Q: What does LAK on r2SCAN geometries give for a Ga atom (bonded to 4 O; 3.93 Å from the defect) at an O vacancy holding two H (charge 0; as two H on metals; the missing O was bonded to 1 Ga and 2 Zn; nearest metals Zn at 1.7 Å, Ga at 2.2 Å, Zn at 2.6 Å, Zn at 3.3 Å and Ga at 3.7 Å) in low-density a-InGaZnO4 (ρ = 5.53 g/cm³) (remark: such values missed their lab check; a learned potential made the glass; includes a lasting rearrangement of the glass)?
A: The gallium-71 quadrupolar coupling C_Q is -18.7 MHz.

Q: What does r2SCAN give for a Ga atom (bonded to 5 O; 2.41 Å from the defect) at interstitial H (charge -1; as a hydroxyl; nearest metals Ga at 2.4 Å, Ga at 2.4 Å, Ga at 2.8 Å, Ga at 3.2 Å and Ga at 3.4 Å) in am-Ga2O3 (remark: such values missed their lab check; a learned potential made the glass; metals trap two of the electrons, and in HSE06 such forms are almost never as stable as charge +1; includes a lasting rearrangement of the glass)?
A: The gallium-71 quadrupolar coupling C_Q is 5.7 MHz and the asymmetry parameter of the nuclear quadrupole interaction is 0.30.